Calculated properties

Crystal, System, Functional, Remark, Result
clean Si(111)-2×2 with adatoms, "band of the bend of SiH bonded to three Si (2 modes per cell) at the reacting site after the step GeH4(g) → GeH3* + H* (at an adatom and the nearest rest atom (bare Si and bare Si)), 1.5 nm² cell", rev-vdW-DF2, not checked against measurements; the product may have lower forms, infrared band strength per cell for out-of-plane polarisation 0.0 km/mol
amorphous SiO2 with 4.1 OH/nm², "band of the symmetric Si-Cl stretch of Cl bonded to Si (mixed with the skeletal bend at SiH bonded to two Cl and O; one mode per cell) at the reacting site after the step O-H* + SiHCl3 → O-SiHCl2* + HCl, 1.5 nm² cell", PBEsol, "not checked against measurements; one small patch, and a learned potential made the glass; the product may have lower forms; less sure, as it couples to atoms that were held; rough, from few k-points", "infrared band strength per cell, summed over the two in-plane axes 93 km/mol"